With r2SCAN meta-GGA, we obtain for a Zn atom (bonded to 5 O at 2.03 to 2.25 Å) in a-In-Zn-O (cation ratio In:Zn = 1:2) (no defects, quench #4) (remark: such values missed their lab check; a learned potential made the glass) a QCC C_Q for Zn-67 of -12.7 MHz and a quadrupolar asymmetry parameter ηQ of 0.50.